First-principles data

rhombohedral Au6Zn (R-3m)
functional: r2SCAN meta-GGA
DOS at EF: 0.28 per eV per atom

orthorhombic BaMg2Zn6 (Immm)
functional: r2SCAN meta-GGA
absorption cross section per unit volume of a small sphere in water from 400 to 700 nm: 14 μm²/μm³
absorption cross section per unit volume of a small sphere in water from 700 to 1350 nm: 4.4 μm²/μm³

SrLu2O4 (Pnma)
functional: r2SCAN meta-GGA
lutetium 5d occupation number per atom: 1.2
mean energy of the filled lutetium 5d states measured from the valence band edge: -2.51 eV
lutetium 4f occupation number per atom: 14
mean energy of the filled lutetium 4f states measured from the valence band edge: -1.70 eV
oxygen 2p occupation number per atom: 5.0
mean energy of the filled oxygen 2p states measured from the valence band edge: -1.93 eV

Sb2O2Se (I4/mmm)
functional: r2SCAN meta-GGA
E_f: -0.87 eV/atom

rhombohedral K2Ni(CO3)2 (R-3m)
functional: r2SCAN+U
formation energy relative to the convex hull: 24 meV atom⁻¹
density ρ: 3.27 g/cm3

tetragonal MnRuSi2 (P4/mmm)
functional: r2SCAN meta-GGA
manganese 3d density of states at the Fermi energy per eV per manganese atom: 0.98
ruthenium 4d density of states at the Fermi energy per eV per ruthenium atom: 0.33
silicon 3p density of states at the Fermi energy per eV per silicon atom: 0.083

YZr4N6 (Cmcm)
functional: r2SCAN meta-GGA
wavelength of the dip in reflectivity: 700 nm
reflectivity at the bottom of the spectral dip: 11 %

monoclinic AgNiF6 (P2_1/c)
functional: r2SCAN+U
antiferromagnetic ordering temperature: 294 K
magnetic transition temperature from mean-field theory (MFT): 406 K
paramagnetic Curie–Weiss temperature: -135 K
width of the magnon spectrum: 181 meV
speed of the fastest magnons: 53 km s⁻¹
lowest magnon propagation speed: 36 km s⁻¹

HfRuRh2B (P4/mmm)
functional: r2SCAN meta-GGA
imaginary dielectric function ε2 (interband only) at 0.5 eV: 23
imaginary dielectric function ε2 (interband only) at 0.75 eV: 17
imaginary dielectric function ε2 (interband only) at 1 eV: 9.0
imaginary dielectric function ε2 (interband only) at 1.25 eV: 15
imaginary dielectric function ε2 (interband only) at 1.5 eV: 20
imaginary dielectric function ε2 (interband only) at 2 eV: 20

tetragonal MgCrRh6 (P4/mmm)
functional: r2SCAN meta-GGA
mean atomic volume: 13.9 Å³/atom

tetragonal CaLaIr4Si4 (P4/mmm)
functional: r2SCAN meta-GGA
E_f: -1.07 eV/atom

orthorhombic ScCuGa2 (Cmcm)
functional: r2SCAN meta-GGA
intraband plasma frequency: 5.18 eV
vF,rms: 6.13 ×10⁵ m/s
resistivity–mean free path product (ρλ): 12.2 ×10⁻¹⁶ Ω m²
minimum plasma energy ħω_p: 2.87 eV
maximum Drude plasma frequency: 6.76 eV
ρλ product along the best axis: 7.56 ×10⁻¹⁶ Ω m²